Calculated properties

Compound	Symmetry	Case	Functional	Calculated band gap [eV]
yttrium gallium phosphide (YGaP2)	P-4m2, No. 115	-	HSE06@PBE	1.02
BaMgC2O6	R-3c, No. 167	at p = 12 GPa	DFT-PBEsol	4.19
MoReS3Se	P-6m2, No. 187	(0001) biaxial strain, ε = +2%	DFT-PBE	0.00
intermetallic FeRu	P4/nmm, No. 129	(001) biaxial strain, ε = -1.5%	DFT-PBEsol	0.00
HfGeSi4N8	Pm, No. 6	under uniaxial strain of +2.25% in the [010] direction	DFT-PBEsol	2.63
zirconium sulfide (ZrS2)	-	2D form	DFT-HSE06	2.08
cobalt silicide (CoSi2)	P6/mmm, No. 191	-	DFT-r2SCAN	0.00
AlB3N3P	P3m1, No. 156	-	HSE06@PBE	1.60